Simulation summary

1. Ta2LiNaS4 in P-3m1, under biaxial strain of -0.5% in the (0001) plane: HSE06 volume 16.4 Å³ per atom